DFT results

IrRb4O4 in C2/m | TPSS | computed band gap E_g 0.1 eV
SnMoV2 in Ama2, +1.5% (010) biaxial strain, out-of-plane dimension fixed | DFT-r2SCAN | elastic strain energy 8.902 meV per atom | average in-plane stress (tensile positive) 6.104 GPa
GaCuOTe in P4/nmm | BEEF-vdW | atomic volume 18 Å3/atom
CuCl2, sheet, uniaxially strained in-plane by -2.4%, normal to a shortest lattice vector | r2SCAN+D4 | net magnetization 0.3 Bohr magnetons per atom
InBPSb in P3m1, under uniaxial strain of -3.6% in the [1-100] direction, other dimensions fixed | DFT-r2SCAN | elastic strain energy 14.10 meV per atom | axial stress under uniaxial loading (tensile positive) -5.791 GPa
Ni3Cr in Pmmm, (001) plane strained biaxially by +1% | optB86b-vdW | mean Fermi velocity ⟨v_F⟩ 2.425 10⁵ m/s | max. atomic spin moment m_s 0.000 μ_B
CS2 in P63/mmc, at 1.5 gigapascals | RPA@r2SCAN | enthalpy difference with respect to the P42/mnm structure 1450 meV per atom
Sc5PSe4 in I4/m, -1.6% uniaxial strain along [100] | vdW-DF-cx | density of states within about 0.2 eV of the Fermi energy 0.500 states/eV per atom
Ga2AgSc2 in P4/mbm | optB88-vdW | density of states within about 0.2 eV of the Fermi energy 0.685 states/eV per atom
LaGe2BiO6 in R-3m | DFT-r2SCAN | computed band gap E_g 1.1 eV
inverse perovskite Sr3GeO in Pnma, uniaxial strain ε = +2.4% along [010] | DFT-HSE06 (remark: doubtful: the k-mesh, or the interpolation on it, may be too coarse) | computed smallest valence-to-conduction band gap at the same k-point 0.751 eV
FeMn3B3C in Pm, (001) plane strained biaxially by +2.4% | DFT-HSE06 (remark: doubtful: it relaxed to a cell whose proportions differ from the given one's by over 8%) | net magnetization 1.5 Bohr magnetons per atom
Cs2CdGeO4 in I-4 | DD-RSH-CAM | computed smallest valence-to-conduction band gap at the same k-point 5.865 eV
Ni2VZrGe4 in P4mm | BEEF-vdW | net magnetization 0.1 Bohr magnetons per atom
CuPt12Ti3 in P4/mmm | SevenNet-0 (machine-learned potential) (remark: without LO-TO splitting) | top zone-centre optical mode 181 cm⁻¹
Cd2WNbN4 in P-6m2 | DFT-r2SCAN | density 9.902 g/cm³ | mean nearest-neighbour distance 2.212 Å | a 3.040 Å | unit-cell edge length c 11.68 Å | average of the 6 shortest interatomic distances from the Nb site 2.160 Å